DFT results

Compound  Space group  Method  Calculated onset energy in excess of the band gap E$_g$ [eV]  E$_{onset}$ (direct absorption, α = 10/μm) [eV]  Optical absorption coefficient for vertical transitions at a wavelength of 589 nm [per μm]  Ideal solar cell efficiency η (thickness L = 0.5 μm, direct absorption) [%]
CeRb$_2$Br$_4$Cl$_2$  C2/m  r2SCAN+rVV10 shifted to the HSE06 gap  0.23  2.90  0.00  6.2
C22H26O4  P-1  r2SCAN+rVV10 shifted to the HSE06 gap  0.00  3.60  0.00  0.9
NbTl$_2$Cl$_6$  I4/mmm  r2SCAN+rVV10 shifted to the HSE06 gap  1.55  4.31  0.00  1.5
VCrO$_3$  P1  r2SCAN+U shifted to the HSE06 gap  0.01  2.85  0.00  12.5
PaCoTe$_2$  P1  r2SCAN+rVV10 shifted to the HSE06 gap  0.25  1.54  34  25.2
UPb$_2$Tl$_3$S$_6$  C2/m  r2SCAN+rVV10 shifted to the HSE06 gap  0.37  2.88  0.00  8.2
monoclinic zinc diarsenide  -  r2SCAN shifted to the HSE06 gap  0.11  2.24  7.7  26.7
WAgCl$_6$  P$\bar{1}$  r2SCAN+U+rVV10 shifted to the HSE06 gap  0.36  1.86  13  18.2
ULa$_2$Ba$_3$N$_6$  C2/m  r2SCAN shifted to the HSE06 gap  0.45  2.04  11  22.7
ZrAs$_2$Te  Pm  r2SCAN+rVV10 shifted to the HSE06 gap  0.51  1.00  50  1.8
ZrAlCuS$_4$  Imma  r2SCAN shifted to the HSE06 gap  0.06  2.37  8.6  27.5
W3MoTe4Se4  P3m1  r2SCAN shifted to the HSE06 gap + spin-orbit coupling  0.88  1.65  19  5.1
BiCaBaH  P4/nmm  r2SCAN shifted to the HSE06 gap + spin-orbit coupling  0.31  1.95  17  25.5
YbCs$_2$Cl$_4$  I4/mmm  r2SCAN shifted to the HSE06 gap + spin-orbit coupling  0.28  3.50  0.00  10.6
AgScPo$_2$  P$\bar{3}$m1  r2SCAN+rVV10 shifted to the HSE06 gap  0.55  1.48  46  14.5
Ag$_2$BaGeSe$_2$S$_2$  Fmm2  r2SCAN+rVV10 shifted to the HSE06 gap  1.26  2.99  0.064  5.8